Calculated properties

Calculations on Nb substituting for Ta (next to 8 Ta) in Ta7Mo (C2/m) (1 in 28) with rev-vdW-DF2 yield a density of states within about 0.4 eV of the Fermi level of 1.203 states/eV per atom.
Calculations on a (100) film of HfTiC2 (about 10 Å thick ({110} on the underlying cubic axes), with Cr for the outermost Ti) with HISS yield a theoretical band gap of 0.00 eV.
Calculations on CuCr$_{3}$TiTe$_{8}$ (R3m, No. 160) with SevenNet-l3i5 (machine-learned potential) yield a shear modulus (Hill average) of 12.42 GPa, a Young's modulus (Hill average) of 33.22 GPa, a highest zone-centre vibration of the computed cell of 230.8 cm⁻¹, an energy of mixing from Ti4CuTe8 and Cr4CuTe8 in the F-43m structure of -2.644 meV/atom, a Poisson's ratio (Hill average) of 0.337 and a longitudinal speed of sound in a polycrystal of 2.844 km/s.
Calculations on the K4 Sb2 Zn1(10-10) surface (R-3m) (film thickness 8.6 Å) with HISS+SOC yield an electron affinity of 1.65 eV.
Calculations on Lu$_{2}$Te$_{3}$(100) surface (Fddd, No. 70) (8.4 Å film) with WC yield a theoretical smallest direct gap of 0.932 eV.
With PBEsol+DMFT, we obtain for the neutral V$_{W}$ defect in Rh$_{5}$W (P$\bar{6}$2m, No. 189) (36-atom cell) a largest lasting moment of a d shell in the paramagnet of 0.145 μB and a largest instantaneous moment of a d shell of 1.311 μB.
Calculations on GaCu$_{2}$Ti(110) surface (Fm$\bar{3}$m, No. 225) (6.3 Å film) with DFT-HSE06 yield a work function of 4.63 eV.
With PBEsol+U, we obtain for Cr2B (I4/mcm) a density of states within about 0.4 eV of the Fermi level of 0.742 states/eV per atom.
Calculations on Cu3Au-type Ni$_{3}$Mn with DFT-r2SCAN yield a net moment of 1.38 μB per atom. As measured, Ni3Mn (Pm-3m) has a saturation moment per atom of 1.1 μB (Cu3Au type, 0 K, ordered state).
With DFT-PBEsol, we obtain for the neutral V$_{In}$ defect (site 5 of 5) in In$_{12}$MgCa$_{3}$ (P4/mmm, No. 123) (32-atom cell) a density of states within about 0.4 eV of the Fermi level of 0.514 states/eV per atom.
Calculations on V$_{2}$La$_{3}$N$_{6}$ (I4/mmm, No. 139) with DFT-r2SCAN yield a density of states within about 0.4 eV of the Fermi level of 0.235 states/eV per atom.
With DFT-r2SCAN, we obtain for the neutral V$_{Sn}$ defect in SnGeSi$_{4}$N$_{8}$ (I$\bar{4}$, No. 82) (56-atom cell, from the pure elements) a defect formation energy of 7.38 eV.
With DFT-HSE06, we obtain for the Li$_{Cd}$ defect in Cd$_{2}$GeAs$_{4}$ (Pnma, No. 62) (1 in 8) (remark: doubtful: the k-points may have missed a band edge, or a crossing of bands) a theoretical widest gap near the Fermi level of 0.697 eV.
Calculations on Cd$_{4}$AsSe$_{2}$I(100) surface (I$\bar{4}$2m, No. 121) (6.2 Å film) with DFT-HSE06 yield a theoretical band gap of 2.41 eV.
Calculations on Ni$_{3}$CoFe (R3m, No. 160) with PET-OMat-S (machine-learned potential) yield a lowest optical phonon at the zone centre (negative if imaginary) of 87.69 cm⁻¹.
With PET-OMat-S (machine-learned potential), we obtain for Bi$_{4}$Sc$_{2}$Ba$_{3}$ (C2/m, No. 12) a bulk modulus of 22 GPa.
Calculations on Cl substituting for Te (site 3 of 3) in Hg5SSeTe3 (Cm) (1 in 9) with DFT-HSE06 yield a theoretical gap between filled and empty levels of 0.000 eV.
Calculations on Cu$_{2}$CaO$_{4}$ (I4$_{1}$/a, No. 88) with HSE12 yield a theoretical widest gap near the Fermi level of 2.580 eV and a theoretical gap between filled and empty levels of 2.580 eV.
With WC, we obtain for CoFeTi$_{2}$Sb$_{2}$ (I$\bar{4}$2d, No. 122) a density of states within about 0.4 eV of the Fermi level of 1.004 states/eV per atom, a spin polarisation near the Fermi level of -24.26 % and a largest spin moment on one atom of 0.730 μB.
With DFT-HSE06, we obtain for a neutral Al vacancy in Ti3AlO (Cmcm) (30-atom cell) (remark: doubtful: the average over energy may be far from the value at the Fermi level itself, and can even change the other way) a density of states within about 0.4 eV of the Fermi level of 0.460 states/eV per atom.
Calculations on the Nb$_{Se}$ defect in MgSeO$_{4}$ (I$\bar{4}$, No. 82) (1 in 8) with DFT-HSE06 yield a substitution energy of -3.68 eV.
Calculations on Mg$_{5}$SrTe$_{2}$Se$_{4}$ (C2, No. 5) with DFT-r2SCAN yield an energy of formation of -1.39 eV per atom.
Calculations on the (010) surface of BaSr4O5 (C2/m) (3.7 Å film) with DFT-HSE06 yield a theoretical smallest direct gap of 2.942 eV.
Calculations on the neutral V$_{O}$ defect (next to 1 Ni and 2 Pt) in a sheet of NiPt$_{3}$O$_{8}$ (36-atom cell) with DFT-HSE06 yield an electron affinity of 6.76 eV.